First-principles data

When P_N in WN2 (space group #227) (site fraction 1/16) is calculated with HSE06, the theoretical largest spacing between adjacent energy levels near the Fermi level is 0.569 eV and the theoretical E_LUMO − E_HOMO is 0.569 eV.